Calculated properties

r²SCAN+rVV10 gives polar o-HfO₂ with 6.25% of the cations replaced by La and 1.56% of the O sites left vacant as compensation ((111) film at 0% biaxial strain, one quasi-random Hf30La2O63 cell, uniform polarization reversal with the polar and spacer layers swapping roles) (remark: another path to the same state is lower) a volume per cation site (at the transition state) of 34.49 Å³ and a calculated band gap (at the transition state) of 4.13 eV.
r²SCAN molecular dynamics predicts that one impact of a neutral 35 eV Ar atom on rearranged form of amorphous SiO2 with F (incident along the normal, on a line that passes 0.56 Å from F 1.4 Å below the top and 0.92 Å from Si 2.3 Å below the top, slab at 0 K) (remark: the slab is thin for this impact; one trajectory, not a mean; a learned potential made the glass) has a greatest depth of the Ar (below the host's highest atom, negative above it) of 1.44 Å.
PBEsol (partly with r²SCAN force constants) + T-matrix and Boltzmann transport gives a Fe-on-Al substitution (Fe_Al) in aluminum antimonide (AlSb) (neutral, 5 unpaired electrons, 1e20 defects/cm³) (remark: the same calculation in r2SCAN missed its lab check; leaves out scattering by the defect's spin or reorientation) a lattice thermal conductivity at 300 K (with only the defect's mass change) of 37.6 W/(m K) and a lattice thermal conductivity at 300 K (with only the defect's force-constant change) of 29.1 W/(m K).
RPBE gives one Mn adatom at the A step of Rh(111), the step with a square microfacet (remark: the same calculation in r2SCAN+rVV10 missed its lab check on barriers) a hopping barrier on the upper terrace of 0.114 eV, a hopping barrier along the step's foot of 0.405 eV, a barrier for descending the step by a hop, from its upper edge of 0.411 eV, a Ehrlich-Schwoebel barrier by a hop (descent saddle less terrace saddle) of 0.423 eV, a barrier for descending the step by exchange, from its upper edge of 0.576 eV and a Ehrlich-Schwoebel barrier by exchange (descent saddle less terrace saddle) of 0.588 eV.
r2SCAN gives the C–C complex (C_O–C_O) in ordered Hf₀.₅Zr₀.₅O₂ (Pc) (an ordered alloy, in its lowest form at each charge) (remark: not checked against measurements) a lowest principal value of the elastic dipole (positive if it expands the crystal) (charge +2, Fermi level at the valence band top) of 3.9 eV, a middle principal value of the elastic dipole (positive if it expands the crystal) (charge +2, Fermi level at the valence band top) of 6.3 eV and a highest principal value of the elastic dipole (positive if it expands the crystal) (charge +2, Fermi level at the valence band top) of 20.2 eV.
r²SCAN on r²SCAN+rVV10 geometries predicts that an O atom (bonded to H and C, and to Ga of the surface; donating an H bond to O) of intact adsorbed hexafluoroacetylacetone (enol) on pristine (010) facet of β-phase Ga₂O₃ (coverage 0.73 per nm²) (remark: the surface is metastable, as it has a lower form; at best metastable, as a reacted form is lower; a bond of the surface opens) has a Bader charge of O (ground state) of -1.25 e, a Bader charge of O (with the core hole, counting its charge) of -0.74 e and an adsorbate's gain of Bader electrons with the core hole (which overstates the charge transfer) of 0.24.
RPBE//rev-vdW-DF2 gives the reaction SiH2I2* → SiHI2* + H* on Si-terminated IrSi(011) (axes b < a < c) precovered with 4.4 PF3 per nm² (1.57 nm² cell) (remark: the barrier may be too low, as DFT didn't follow the whole path; it binds differently on the clean surface) an energy of the transition state less that on the clean surface, both relative to the gas of 2.41 eV.
PBEsol on rescaled r²SCAN geometries gives an additional Cl atom in a-Ti₃₇Al₂₇C₃₆ (mean over cells, most stable site half filled in equilibrium with ideal Cl2 gas) (remark: not checked against measurements; a site's energy may be too low, if the glass itself settled; a most stable site has a host atom moved to another place, and a lower one may have been missed; the glass itself settled at a site, which makes this unsure; a learned potential made the glass) a log10 of the gas pressure in bar (25 °C) of -21.5, a log10 of the gas pressure in bar (100 °C) of -15.4 and a log10 of the gas pressure in bar (400 °C) of -4.6.
HSE06 gives Mg on Si's site next to interstitial C in 4H-SiC (P63mc) (4H polytype, charge +1, spin 1/2, on the quasi-cubic site of Si, about Cs symmetry, nucleus: C with 4 Si at 1.88 to 1.89 Å, 4.14 Å from the atom with the most spin) an isotropic ¹³C hyperfine coupling a of 20.1 MHz, an axial ¹³C hyperfine coupling b (A∥ = a + 2b) of 3.36 MHz, a net spin on the atom (in its Voronoi cell) of 0.032 electrons, a net s spin on the atom (in its PAW sphere) of 0.003 electrons and a net p spin on the atom (in its PAW sphere) of 0.018 electrons.
binary-encounter-Bethe (BEB) theory on G0W0 levels//ωB97X-D3(BJ) predicts that gaseous GeMe3(OPh) (name: trimethyl(phenoxy)germane) (remark: this method missed its lab check) has a peak total electron-impact ionization cross section of 28.9 Å².
HSE06 on r²SCAN geometries gives an In atom (neighbours O at 2.11, 2.13, 2.15, 2.19, 2.20 and 2.20 Å; nearest metal In at 3.18 Å; 2.55 Å from the defect) at interstitial H (charge +1; as a hydroxyl; nearest metals In at 2.5 Å, In at 2.6 Å, In at 2.6 Å, In at 3.0 Å and In at 3.4 Å) in amorphous In₂O₃ (remark: such values missed their lab check, which had only other elements; a learned potential made the glass) a quadrupole coupling C_Q of ¹¹⁵In of 129 MHz and a field-gradient asymmetry η of 0.84.
LAK on r²SCAN geometries predicts that an In atom (bonded to 5 O and 1 H; to 5 O without the defect; 1.92 Å from the defect) at interstitial H (charge -1; as H on metal; nearest metals Zn at 1.7 Å, In at 1.9 Å, Zn at 2.9 Å, Zn at 3.3 Å and Zn at 3.4 Å) in a-InZnO (In:Zn = 1:1) (remark: such values missed their lab check, which had only other elements; a learned potential made the glass; usually not the lowest form at this charge; includes a lasting rearrangement of the glass) has a quadrupole coupling C_Q of ¹¹⁵In of 251 MHz.
harmonic transition-state theory on optB88-vdW//rev-vdW-DF2 predicts that the H-transfer step from adsorbed CH₃CH₂CH₂ to the Pt(111) surface, CH₃CH₂CH₂* → CH₃CHCH₂* + H* (remark: the same calculation in rev-vdW-DF2 missed its lab check on barriers) has a log10 of the forward rate constant in s⁻¹ (200 °C) of 6.5, a log10 of the forward rate constant in s⁻¹ (300 °C) of 7.6, a log10 of the forward rate constant in s⁻¹ (400 °C) of 8.4 and a log10 of the backward rate constant in s⁻¹ (300 °C, per site at unit coverages) of 4.9.
transition-state theory with Eckart tunneling on PBE0-D3(BJ)//ωB97X-D3(BJ) (ωB97X-V for some structures) gives the gas-phase ligand-exchange reaction WOF₄ + SiH₂Cl₂ → WH(O)F₃ + SiHCl₂F (remark: not checked against measurements) a log10 of the rate constant in cm³ molecule⁻¹ s⁻¹ (100 °C, high-pressure limit) of -25.3, a log10 of the rate constant in cm³ molecule⁻¹ s⁻¹ (200 °C, high-pressure limit) of -23.1, a log10 of the rate constant in cm³ molecule⁻¹ s⁻¹ (300 °C, high-pressure limit) of -21.6 and a log10 of the rate constant in cm³ molecule⁻¹ s⁻¹ (400 °C, high-pressure limit) of -20.6.
HSE06 on r²SCAN geometries predicts that an O atom (bonded to 1 Ga and 2 Zn; 3.14 Å from the defect) at interstitial H (charge -1; as H on metal; nearest metals Zn at 1.8 Å, In at 2.0 Å, Zn at 2.0 Å, Ga at 3.1 Å and Zn at 3.6 Å) in amorphous In-Ga-Zn-O (In:Ga:Zn = 1:3:2) (remark: such values missed their lab check; a learned potential made the glass; usually not the lowest form at this charge; includes a lasting rearrangement of the glass) has a quadrupole coupling C_Q of ¹⁷O of 5.26 MHz.
PW6B95-D3(BJ)//ωB97X-D3(BJ) (ωB97X-V for some structures) gives the vapor-phase oxidative addition (OA) step RuCl₄ + H₂O → RuH(OH)Cl₄ (remark: the same calculation in ωB97M-V missed its lab check on transition metals' reaction enthalpies; a ground state's spin is unsure; a structure keeps a stray imaginary mode; spin-contaminated; a species has a lower, rearranged form; the path may end in a higher isomer of the product) a reaction enthalpy at 298 K of 263.4 kJ/mol.